Calculated properties

HSE06-D3(BJ)//r²SCAN+rVV10 run on 2×1-reconstructed Ge(001), otherwise H-terminated, reaction GeH4(g) → GeH3* + H* (dissociative adsorption; GeH3 goes to the Ge atom and H to the Sn atom) at the two atoms of one dimer (bare Ge and bare Sn), cell cross-section 2.56 nm² parallel to the surface (remark: not checked against measurements) finished: adsorption energy before reaction (negative if bound) = -0.49 eV, reaction energy (from the separated reactants to the product, at the best site found) = -1.66 eV
rev-vdW-DF2 run on CHCHCHCHC/Mo(321) adsorption system finished: net Bader charge on the adsorbate = -2.03 e, work function change on adsorption (one adsorbate per 1.11 nm²) = -0.26 eV, highest harmonic wavenumber of the adsorbate = 3043 cm-1
hybrid DFT (HSE06) run on ferroelectric LiNbO3 in R3c, C on Nb's site (remark: a further charge may be stable; not checked against measurements) finished: highest stable charge = 3 e, lowest stable charge = -1 e
HSE06+rVV10 on r²SCAN+rVV10 geometries run on Co adatom on free-standing graphene with a F-passivated six-atom pore (one ring missing), one F on each of the 6 rim atoms (remark: not checked against measurements; a trap on the path costs more to leave) finished: barrier to pass through the sheet from where it lands = 0.74 eV
r²SCAN ΔSCF on r²SCAN+rVV10 geometries run on α-cristobalite SiO₂(101) surface with 4.9 single silanol groups per nm², C atom (bonded to 3 H and Al; one of 2 alike) of intact adsorbed AlHMe2, surface concentration Γ = 0.61 nm⁻² (remark: its lab check passed, but had no case like this) finished: core-level C 1s binding energy (from the vacuum level of the adsorbate-free surface, calibrated to one measured line) = 288.63 eV
hybrid DFT (HSE06) run on α-germanium, Cu_{Ge} defect, lowest-energy configuration for each charge state (remark: it may have changed its form) finished: change in formation energy at -1% strain under uniaxial stress along [110] in the most favourable orientation (charge -2, Fermi level at the valence band top) = -198 meV
DFT (r2SCAN) run on 2H-WSe2 in P63/mmc, vacancy of W next to a vacancy of W, 2H polytype, at the measured lattice, charge 0 finished: Bader charge of Se (one atom 0.7 Å from the defect's centre) = -0.12 e, Bader charge of Se (one atom 2.0 Å from the defect's centre) = -0.11 e, Bader charge of W (one atom 2.6 Å from the defect's centre) = 1.13 e, Bader charge of Se (one atom 3.0 Å from the defect's centre) = -0.52 e, Bader charge of Se (one atom 3.1 Å from the defect's centre) = -0.48 e, Bader charge of Se (one atom 3.3 Å from the defect's centre) = -0.40 e
ωB97M(2)//PBE0-D3(BJ) run on gas-phase reaction Hf(NMe2)3(Me-amd) → Hf(NMe2)2(Me-amd) + NMe2, Me-amd: N,N'-dimethylacetamidinato (remark: not checked against measurements) finished: bond dissociation enthalpy at 298 K = 396.4 kJ/mol
transition-state theory on rev-vdW-DF2 on r²SCAN+rVV10 geometries run on non-crystalline SiCN hydrogenated to 39 at.% H (cell formula Si₃₆N₂₂C₂₈H₅₄), one H2O molecule (remark: not checked against measurements; the glass is a bond-switching model; may hold only below about 10^3 Pa; for the intact gas, which may also react with the glass; uncertain by an order of magnitude or more; a real film may be far more permeable) finished: log10 of the permeability in mol/(m s Pa) (dilute gas, 25 °C, median over 5 cells) = -17.8
ωB97M-V/C-PCM//B3LYP-D4 run on germanium–hydrogen bond cleavage by HF in aqueous media for germanium modeled as a Ge(GeH₃)₂F–H cluster, 3 extra explicit H2O, [etchant] = 1 M, associative pathway (remark: this method missed its lab check; the change with temperature is unreliable; ωB97M-V's barriers for Ge and SiGe are far above those from measured etch rates) finished: log10 of the Eyring rate per bond in s⁻¹ (80 °C, 1 mol/L of etchant) = -7.8
binary-encounter-Bethe (BEB) theory on Hartree-Fock orbitals with an ωB97M-V threshold run on gaseous IrI2, name: iridium diiodide (remark: not checked against measurements; Hartree-Fock's electronic state may differ from DFT's) finished: electron-impact ionization rate coefficient (Maxwellian electrons, kT = 2 eV) = 6.8e-16 m³/s, electron-impact ionization rate coefficient (Maxwellian electrons, kT = 3 eV) = 5.1e-15 m³/s, electron-impact ionization rate coefficient (Maxwellian electrons, kT = 5 eV) = 2.9e-14 m³/s, electron-impact ionization rate coefficient (Maxwellian electrons, kT = 10 eV) = 1.3e-13 m³/s
PBEsol on r²SCAN geometries run on hexagonal tantalum disilicide in P6₂22, dissolved Ti, chemical-potential range limited by precipitation of the pure elements or by vacancies forming spontaneously, without other compounds as competing phases (remark: not checked against measurements) finished: equilibrium activation energy of diffusion as an interstitial, from its most stable site (Ta-rich) = 5.52 eV, equilibrium activation energy of diffusion as an interstitial, from its most stable site (Si-rich) = 7.27 eV
HSE06 on r²SCAN geometries run on non-crystalline In–Ga–Zn oxide with [In]:[Ga]:[Zn] = 5:1:6, In atom (bonded to 4 O at 1.98 to 2.22 Å), sample 3, generated by quenching, no defect introduced (remark: such values missed their lab check, which had only other elements; a learned potential made the glass) finished: quadrupole coupling C_Q of ¹¹⁵In = -490 MHz
rev-vdW-DF2//r²SCAN+rVV10 run on (2×1)-reconstructed Si(100) carrying one F on every dimer atom, etch step (*Si)2(*SiF)GeF → the surface without it + GeF2(g) (GeF2 leaving, with its neighbour's F; Ge in place of the reacting Si atom), simulation cell with a 1.18 nm² cross-section parallel to the surface (remark: not checked against measurements; for the first to leave a perfect terrace) finished: reaction energy (to the adsorbed products, before desorption) = 3.34 eV
DFT (r2SCAN) run on Ir_Ni in a-Ni₅₀Zr₅₀, mean across local environments, one per site (remark: not checked against measurements; a learned potential made the glass; only 2 sites gave a value) finished: substitution energy (against bulk Ir and bulk Ni) = -1.14 eV
PBEsol on r²SCAN+rVV10 geometries run on a free-standing (-101) film of 8 cation layers cut from monoclinic (P21/c) Hf0.5Zr0.5O2, Hf and Zr in alternate planes, with 1 × (O replaced by NH) on each face per 35 Å² cell (remark: not checked against measurements; sensitive to the arrangement of H) finished: magnitude of the difference between its faces' vacuum levels = 0.01 eV
r²SCAN ΔSCF on r²SCAN+rVV10 geometries run on clean m-HfO₂(1̄11), surface Hf atom (bonded to 6 O, and to O of the adsorbate; 1.4 Å below the adsorbate-free surface's top heavy atom) beside intact adsorbed MoO2Cl2, surface concentration Γ = 0.76 nm⁻² (remark: its lab check passed, but had no case like this; less sure for a transition metal in a compound) finished: core-level Hf 4f7/2 binding-energy shift (relative to the substrate's own line) = -0.05 eV, initial-state part of the Hf 4f7/2 shift (relative to the substrate's own line) = -0.10 eV, final-state (screening) part of the Hf 4f7/2 shift (relative to the substrate's own line) = 0.05 eV
rev-vdW-DF2 run on elementary step CH₂C(C)O* + O* → CHC(C)O* + OH* on Rh(211) (remark: not checked against measurements) finished: reaction energy (each species adsorbed separately) = -0.01 eV
harmonic transition-state theory on optB88-vdW//rev-vdW-DF2 run on decomposition of adsorbed Ta(NH₂)Cl to adsorbed Ta(NH₂) and adsorbed Cl on the nitrogen-terminated (101̄1) face of ε-TaN (remark: the same calculation in rev-vdW-DF2 missed its lab check on barriers) finished: log10 of the forward rate constant in s⁻¹ (200 °C) = 6.0, log10 of the forward rate constant in s⁻¹ (300 °C) = 7.1, log10 of the forward rate constant in s⁻¹ (400 °C) = 7.9, log10 of the backward rate constant in s⁻¹ (300 °C, per site at unit coverages) = 9.4
LAK on r²SCAN geometries run on amorphous InGaZnO4, O atom (bonded to 2 In, 1 Ga and 1 Zn; 2.71 Å from the defect) at an O vacancy holding one H (charge -1; as H on metal; the missing O was bonded to 1 In, 1 Ga and 2 Zn; nearest metals Zn at 1.9 Å, Zn at 2.1 Å, In at 2.7 Å, Ga at 2.7 Å and Zn at 3.1 Å) (remark: such values missed their lab check; a learned potential made the glass; metals trap two of the electrons, and in HSE06 such forms are almost never as stable as charge +1) finished: quadrupole coupling C_Q of ¹⁷O = -1.10 MHz
HISS run on amorphous indium gallium oxide (1:2 In:Ga) with one O replaced by N, per-site values, averaged (remark: a learned potential made the glass; not checked against measurements, and a related check on crystals missed; a single hole may be bound too weakly) finished: effective correlation energy U = 0.05 eV
DFT (r2SCAN) run on cubic aluminum in Fm3̄m, constant hydrostatic P = 4 GPa, tension ∥ [111], other σij relaxed, σ and ε referenced to the state under P alone (remark: past the first instability in r2SCAN) finished: transverse strain (along [1-10], at 17.5% tensile strain) = -2.8 %, transverse strain (along [1-10], at 20% tensile strain) = -3.0 %, transverse strain (along [1-10], at 22.5% tensile strain) = -3.2 %, transverse strain (along [1-10], at 25% tensile strain) = -3.4 %, transverse strain (along [1-10], at 27.5% tensile strain) = -3.5 %, transverse strain (along [1-10], at 30% tensile strain) = -3.7 %
scalar-relativistic PBE0 run on an isolated pair of neutral Ca and Ag atoms, lowest electronic state found, relative to the separate atoms (remark: not checked against measurements) finished: interaction energy (0.25 Å apart) = 9752.2 eV, interaction energy (0.3 Å apart) = 6500.2 eV, interaction energy (0.35 Å apart) = 4376.8 eV, interaction energy (0.4 Å apart) = 3062.8 eV, interaction energy (0.45 Å apart) = 2214.4 eV, interaction energy (0.5 Å apart) = 1641.6 eV
rev-vdW-DF2 run on Al/Ir-terminated IrAl(110) with one Al atom 4.4 Å below the surface replaced by Zn finished: height of Zn above the clean surface's top atoms = -4.41 Å, displacement of Zn from the lattice site = 0.01 Å, distance from Zn to the nearest Ir = 2.59 Å, distance from Zn to the nearest Al = 3.00 Å, Bader charge of Zn = 0.52 e, largest displacement of a host atom = 0.04 Å